Calculated properties

bare W(110) slab, reaction pyridine → C5H4N* + H* (by C-H scission), 1.13 nm² cell
functional: r2SCAN+rVV10
d_TS(C–H) of the bond cleaved in the reaction: 1.65 Å
lower bound on the imaginary frequency of the transition state: 1104 cm-1
ZPE correction to E_TS (reference: separated reactants): -0.25 eV

bare Mo(110), reaction Zr(NMe2)4 → C8H23N4Zr* + H* (by C-H scission; Zr(NMe2)4 = tetrakis(dimethylamido)zirconium), 1.12 nm² cell
functional: r2SCAN+rVV10
remark: crowded by its periodic images
d_TS(C–H) of the bond cleaved in the reaction: 1.51 Å
lower bound on the imaginary frequency of the transition state: 1099 cm-1
ZPE correction to E_TS (reference: separated reactants): -0.14 eV

bare Ru(0001) slab, reaction BuSH → C4H9S* + H* (by C-H scission; BuSH = butanethiol), 1.01 nm² cell
functional: r2SCAN+rVV10
d_TS(C–H) of the bond cleaved in the reaction: 1.47 Å
lower bound on the imaginary frequency of the transition state: 920 cm-1